First-principles data

Q: What does PBE+D4 give for cubic ordered Cs0.25K0.75 (Fm-3m)?
A: The mean density of states in a window of roughly ±0.2 eV centred on EF is 0.917 states/eV per atom.